Calculated properties

amorphous In-Zn-O with In:Zn = 2:1, In atom (neighbours O at 2.08, 2.08, 2.09 and 2.16 Å; nearest metal In at 3.17 Å; 2.12 Å from the defect) at an O vacancy (charge +1; the missing O was bonded to 3 In; nearest metals In at 1.9 Å, In at 2.1 Å, In at 2.2 Å, Zn at 3.5 Å and Zn at 3.6 Å) by r²SCAN (remark: a learned potential made the glass; the structure isn't a minimum in HSE06; it may ionize in a larger cell; this form is never the stable one in HSE06) → net s spin on the atom (in its PAW sphere) 0.017 electrons, net p spin on the atom (in its PAW sphere) 0.011 electrons, net d spin on the atom (in its PAW sphere) 0.005 electrons
amorphous InGaZnO_x (In/Ga/Zn molar ratio 2/1/1), O atom (neighbours Ga at 1.83 Å (which has 4 O), Zn at 1.92 Å (3 O), Zn at 1.97 Å (3 O); 3.11 Å from the defect) at an O vacancy (charge +1; the missing O was bonded to 3 In and 1 Zn; nearest metals Zn at 1.9 Å, In at 2.0 Å, In at 2.4 Å, In at 2.7 Å and Zn at 3.5 Å) by LAK on r2SCAN geometries (remark: a learned potential made the glass; this form is never the stable one in HSE06) → net s spin on the atom (in its PAW sphere) 0.005 electrons, net p spin on the atom (in its PAW sphere) 0.048 electrons
amorphous InGaZnO_x (In/Ga/Zn molar ratio 1/1/2), Zn atom (neighbours O at 1.90, 1.98, 1.98 and 2.05 Å; nearest metal Zn at 2.93 Å; 2.38 Å from the defect) at interstitial H (charge 0; as H on metal; nearest metals Zn at 1.8 Å, Zn at 2.4 Å, Zn at 2.4 Å, Zn at 2.7 Å and Zn at 3.1 Å) by LAK on r2SCAN geometries (remark: a learned potential made the glass; this form is never the stable one in HSE06) → net s spin on the atom (in its PAW sphere) -0.003 electrons, net p spin on the atom (in its PAW sphere) -0.003 electrons, net d spin on the atom (in its PAW sphere) 0.013 electrons
InGaZnO4 in the amorphous state, In atom (neighbours O at 2.04, 2.08, 2.14, 2.15 and 2.31 Å; nearest metal Ga at 2.97 Å; 2.53 Å from the defect) at an O vacancy holding two H (charge +1; as two H on metals; the missing O was bonded to 2 In, 1 Ga and 1 Zn; nearest metals Ga at 2.1 Å, In at 2.2 Å, Zn at 2.3 Å, In at 2.5 Å and Zn at 3.2 Å) by HSE06 on r2SCAN geometries (remark: a learned potential made the glass; the structure isn't a minimum in HSE06; this form is never the stable one in HSE06) → net s spin on the atom (in its PAW sphere) -0.002 electrons, net p spin on the atom (in its PAW sphere) -0.002 electrons, net d spin on the atom (in its PAW sphere) 0.000 electrons
amorphous InGaZnO_x (In/Ga/Zn molar ratio 3/1/2), O atom (neighbours Zn at 2.06 Å (which has 4 O), In at 2.09 Å (6 O), In at 2.22 Å (5 O), In at 2.29 Å (7 O); 3.32 Å from the defect) at an O vacancy (charge +1; the missing O was bonded to 1 In and 2 Zn; nearest metals In at 2.0 Å, Zn at 2.1 Å, Zn at 2.2 Å, In at 3.3 Å and Ga at 3.5 Å) by r²SCAN (remark: a learned potential made the glass; this form is never the stable one in HSE06) → net s spin on the atom (in its PAW sphere) 0.003 electrons, net p spin on the atom (in its PAW sphere) 0.041 electrons
amorphous In-Zn oxide (In:Zn = 1:2), Zn atom (neighbours O at 1.88, 1.90 and 1.97 Å; H at 1.66 Å; nearest metal Zn at 2.77 Å; 1.66 Å from the defect) at interstitial H (charge 0; as H on metal; nearest metals Zn at 1.7 Å, In at 2.2 Å, Zn at 2.3 Å, Zn at 2.7 Å and In at 3.2 Å) by r²SCAN (remark: a learned potential made the glass; the structure isn't a minimum in HSE06; this form is never the stable one in HSE06) → net s spin on the atom (in its PAW sphere) -0.011 electrons, net p spin on the atom (in its PAW sphere) 0.024 electrons, net d spin on the atom (in its PAW sphere) 0.071 electrons
amorphous InGaZnO_x (In/Ga/Zn molar ratio 2/3/1), Zn atom (neighbours O at 1.99, 2.01, 2.03 and 2.10 Å; H at 1.86 Å; nearest metal Ga at 2.81 Å; 1.86 Å from the defect) at interstitial H (charge 0; as H on metal; nearest metals Zn at 1.9 Å, Zn at 1.9 Å, In at 2.8 Å, In at 3.0 Å and Ga at 3.2 Å) by LAK on r2SCAN geometries (remark: a learned potential made the glass; this form is never the stable one in HSE06) → net s spin on the atom (in its PAW sphere) -0.006 electrons, net p spin on the atom (in its PAW sphere) 0.008 electrons, net d spin on the atom (in its PAW sphere) 0.059 electrons
amorphous InGaZnO_x (In/Ga/Zn molar ratio 1/3/6), H atom (neighbours Ga at 1.58 Å (which has 3 O), Zn at 2.02 Å (3 O), Zn at 2.12 Å (4 O); nearest O at 2.38 and 2.72 Å) at an O vacancy holding one H (charge 0; as H on metal; the missing O was bonded to 1 Ga and 3 Zn; nearest metals Ga at 1.8 Å, Zn at 2.0 Å, Zn at 2.0 Å, Zn at 2.6 Å and In at 3.3 Å) by LAK on r2SCAN geometries (remark: a learned potential made the glass; this form is never the stable one in HSE06) → net s spin on the atom (in its PAW sphere) 0.001 electrons
amorphous Ga-Zn-O with Ga:Zn = 5:1, O atom (neighbours Ga at 1.84 Å (which has 4 O), Ga at 1.86 Å (3 O), Zn at 1.94 Å (4 O); 3.36 Å from the defect) at an O vacancy holding one H (charge 0; as H on metal; the missing O was bonded to 3 Ga; nearest metals Ga at 1.7 Å, Ga at 2.2 Å, Ga at 2.3 Å, Zn at 3.2 Å and Ga at 3.5 Å) by HSE06 on r2SCAN geometries (remark: a learned potential made the glass; this form is never the stable one in HSE06) → net s spin on the atom (in its PAW sphere) 0.008 electrons, net p spin on the atom (in its PAW sphere) 0.048 electrons
amorphous In-Zn oxide (In:Zn = 5:1), In atom (neighbours O at 2.10, 2.12, 2.19, 2.19 and 2.29 Å; nearest metal Zn at 3.01 Å; 3.67 Å from the defect) at an O vacancy (charge +1; the missing O was bonded to 4 In; nearest metals In at 1.9 Å, In at 2.1 Å, In at 2.4 Å, In at 2.9 Å and In at 3.7 Å) by r²SCAN (remark: a learned potential made the glass; it may ionize in a larger cell; this form is never the stable one in HSE06) → net s spin on the atom (in its PAW sphere) 0.002 electrons, net p spin on the atom (in its PAW sphere) 0.000 electrons, net d spin on the atom (in its PAW sphere) 0.000 electrons
amorphous In-Ga-Zn oxide (In:Ga:Zn = 1:4:1), Ga atom (neighbours O at 1.85, 1.87, 1.89, 2.00 and 2.17 Å; nearest metal Ga at 2.92 Å; 4.64 Å from the defect) at an O vacancy (charge +1; the missing O was bonded to 1 In, 2 Ga and 1 Zn; nearest metals Ga at 1.8 Å, In at 2.3 Å, Zn at 2.7 Å, Ga at 2.8 Å and Zn at 3.2 Å) by r²SCAN (remark: a learned potential made the glass; this form is never the stable one in HSE06) → net s spin on the atom (in its PAW sphere) 0.007 electrons, net p spin on the atom (in its PAW sphere) 0.005 electrons, net d spin on the atom (in its PAW sphere) 0.001 electrons
amorphous In-Zn-O with In:Zn = 1:1, In atom (neighbours O at 2.08, 2.12, 2.12, 2.13 and 2.25 Å; nearest metal In at 3.20 Å; 4.37 Å from the defect) at an O vacancy (charge +1; the missing O was bonded to 3 In; nearest metals In at 2.2 Å, In at 2.2 Å, In at 2.4 Å, Zn at 3.2 Å and Zn at 3.4 Å) by r²SCAN (remark: a learned potential made the glass; it may ionize in a larger cell; this form is never the stable one in HSE06) → net s spin on the atom (in its PAW sphere) 0.003 electrons, net p spin on the atom (in its PAW sphere) 0.001 electrons, net d spin on the atom (in its PAW sphere) 0.001 electrons
amorphous Ga-Zn-O with Ga:Zn = 1:1, O atom (neighbours Ga at 1.75 Å (which has 3 O), Ga at 1.78 Å (4 O); 3.68 Å from the defect) at an O vacancy holding one H (charge 0; as H on metal; the missing O was bonded to 2 Ga and 2 Zn; nearest metals Zn at 1.9 Å, Ga at 2.1 Å, Ga at 2.1 Å, Zn at 2.3 Å and Zn at 3.2 Å) by r²SCAN (remark: a learned potential made the glass; this form is never the stable one in HSE06) → net s spin on the atom (in its PAW sphere) 0.003 electrons, net p spin on the atom (in its PAW sphere) 0.138 electrons
amorphous InGaZnO_x (In/Ga/Zn molar ratio 1/2/1), O atom (neighbours Ga at 1.91 Å (which has 3 O), Zn at 1.97 Å (4 O), Zn at 2.04 Å (4 O), In at 2.47 Å (6 O); 3.07 Å from the defect) at an O vacancy (charge +1; the missing O was bonded to 1 In and 2 Ga; nearest metals Ga at 1.6 Å, Ga at 2.8 Å, In at 2.8 Å, In at 2.9 Å and Zn at 3.2 Å) by LAK on r2SCAN geometries (remark: a learned potential made the glass; this form is never the stable one in HSE06) → net s spin on the atom (in its PAW sphere) 0.005 electrons, net p spin on the atom (in its PAW sphere) 0.055 electrons
amorphous In-Ga-Zn oxide (In:Ga:Zn = 4:1:1), In atom (neighbours O at 2.07, 2.08, 2.10, 2.18, 2.29 and 2.54 Å; nearest metal Zn at 3.06 Å; 4.94 Å from the defect) at an O vacancy (charge +1; the missing O was bonded to 1 In, 1 Ga and 2 Zn; nearest metals Ga at 1.8 Å, In at 2.3 Å, Zn at 2.3 Å, Zn at 2.5 Å and Zn at 3.4 Å) by HSE06 on r2SCAN geometries (remark: a learned potential made the glass; it may ionize in a larger cell; this form is never the stable one in HSE06) → net s spin on the atom (in its PAW sphere) 0.006 electrons, net p spin on the atom (in its PAW sphere) 0.004 electrons, net d spin on the atom (in its PAW sphere) 0.001 electrons
amorphous In-Ga-O with In:Ga = 1:1, In atom (neighbours O at 2.02, 2.05, 2.17, 2.28 and 2.49 Å; nearest metal Ga at 3.18 Å; 1.97 Å from the defect) at an O vacancy (charge +1; the missing O was bonded to 3 In; nearest metals In at 2.0 Å, In at 2.1 Å, In at 2.5 Å, Ga at 3.4 Å and In at 3.4 Å) by HSE06 on r2SCAN geometries (remark: a learned potential made the glass; this form is never the stable one in HSE06) → net s spin on the atom (in its PAW sphere) 0.020 electrons, net p spin on the atom (in its PAW sphere) 0.024 electrons, net d spin on the atom (in its PAW sphere) 0.013 electrons
amorphous InGaZnO_x (In/Ga/Zn molar ratio 3/1/1), O atom (neighbours In at 2.07 Å (which has 4 O), In at 2.22 Å (5 O), In at 2.25 Å (6 O), In at 2.35 Å (6 O); 2.72 Å from the defect) at an O vacancy (charge +1; the missing O was bonded to 3 In; nearest metals In at 2.1 Å, In at 2.1 Å, In at 2.1 Å, Ga at 3.5 Å and In at 3.8 Å) by LAK on r2SCAN geometries (remark: a learned potential made the glass; this form is never the stable one in HSE06) → net s spin on the atom (in its PAW sphere) 0.007 electrons, net p spin on the atom (in its PAW sphere) 0.078 electrons
amorphous In-Ga-O with In:Ga = 1:2, In atom (neighbours O at 2.05, 2.09, 2.10, 2.13 and 2.54 Å; nearest metal Ga at 3.08 Å; 5.06 Å from the defect) at an O vacancy (charge +1; the missing O was bonded to 3 Ga; nearest metals Ga at 2.0 Å, Ga at 2.1 Å, Ga at 2.4 Å, Ga at 2.8 Å and Ga at 3.3 Å) by LAK on r2SCAN geometries (remark: a learned potential made the glass; this form is never the stable one in HSE06) → net s spin on the atom (in its PAW sphere) 0.007 electrons, net p spin on the atom (in its PAW sphere) 0.004 electrons, net d spin on the atom (in its PAW sphere) 0.001 electrons
amorphous InGaZnO_x (In/Ga/Zn molar ratio 5/1/3), In atom (neighbours O at 2.07, 2.16, 2.19, 2.27 and 2.32 Å; nearest metal Zn at 2.94 Å; 1.99 Å from the defect) at an O vacancy (charge +1; the missing O was bonded to 4 In; nearest metals In at 2.0 Å, In at 2.0 Å, In at 2.3 Å, In at 3.6 Å and In at 3.7 Å) by HSE06 on r2SCAN geometries (remark: a learned potential made the glass; it may ionize in a larger cell; this form is never the stable one in HSE06) → net s spin on the atom (in its PAW sphere) 0.046 electrons, net p spin on the atom (in its PAW sphere) 0.031 electrons, net d spin on the atom (in its PAW sphere) 0.007 electrons
amorphous InGaZnO_x (In/Ga/Zn molar ratio 1/3/2), O atom (neighbours Ga at 1.83 Å (which has 4 O), Ga at 1.88 Å (3 O), Ga at 1.90 Å (4 O); 3.08 Å from the defect) at an O vacancy holding one H (charge 0; as H on metal; the missing O was bonded to 3 Ga; nearest metals Ga at 1.9 Å, Ga at 1.9 Å, Ga at 2.0 Å, Ga at 3.3 Å and Ga at 3.3 Å) by LAK on r2SCAN geometries (remark: a learned potential made the glass; it may ionize in a larger cell; this form is never the stable one in HSE06) → net s spin on the atom (in its PAW sphere) 0.009 electrons, net p spin on the atom (in its PAW sphere) 0.040 electrons
amorphous In-Zn-O with In:Zn = 1:3, In atom (neighbours O at 2.03, 2.08, 2.09 and 2.11 Å; nearest metal Zn at 2.98 Å; 2.65 Å from the defect) at interstitial H (charge 0; as H on metal; nearest metals Zn at 1.7 Å, Zn at 1.9 Å, In at 2.1 Å, In at 2.7 Å and Zn at 3.1 Å) by LAK on r2SCAN geometries (remark: a learned potential made the glass; the structure isn't a minimum in HSE06; this form is never the stable one in HSE06) → net s spin on the atom (in its PAW sphere) -0.002 electrons, net p spin on the atom (in its PAW sphere) -0.003 electrons, net d spin on the atom (in its PAW sphere) 0.000 electrons
amorphous Ga2O3, O atom (neighbours Ga at 1.87 Å (which has 4 O), Ga at 1.88 Å (5 O), Ga at 2.02 Å (5 O); 2.95 Å from the defect) at an O vacancy holding one H (charge 0; as H on metal; the missing O was bonded to 3 Ga; nearest metals Ga at 1.9 Å, Ga at 2.0 Å, Ga at 3.0 Å, Ga at 3.0 Å and Ga at 3.0 Å) by HSE06 on r2SCAN geometries (remark: a learned potential made the glass; this form is never the stable one in HSE06) → net s spin on the atom (in its PAW sphere) 0.006 electrons, net p spin on the atom (in its PAW sphere) 0.055 electrons
amorphous In-Ga-O with In:Ga = 2:1, O atom (neighbours Ga at 1.84 Å (which has 3 O), In at 2.10 Å (6 O), In at 2.11 Å (5 O); 3.34 Å from the defect) at an O vacancy (charge +1; the missing O was bonded to 2 In and 2 Ga; nearest metals Ga at 1.8 Å, In at 2.5 Å, Ga at 2.6 Å, In at 2.8 Å and Ga at 3.4 Å) by LAK on r2SCAN geometries (remark: a learned potential made the glass; it may ionize in a larger cell; this form is never the stable one in HSE06) → net s spin on the atom (in its PAW sphere) 0.005 electrons, net p spin on the atom (in its PAW sphere) 0.031 electrons
amorphous Ga-Zn-O with Ga:Zn = 1:2, Zn atom (neighbours O at 1.95, 2.10 and 2.16 Å; nearest metal Ga at 2.85 Å; 3.02 Å from the defect) with the most spin in its sphere at an O vacancy holding one H (charge 0; as H on metal; the missing O was bonded to 1 Ga and 3 Zn; nearest metals Ga at 1.8 Å, Zn at 2.1 Å, Zn at 2.2 Å, Zn at 3.0 Å and Ga at 3.3 Å) by HSE06 on r2SCAN geometries (remark: a learned potential made the glass; this form is never the stable one in HSE06) → net s spin on the atom (in its PAW sphere) 0.153 electrons, net p spin on the atom (in its PAW sphere) 0.071 electrons, net d spin on the atom (in its PAW sphere) -0.008 electrons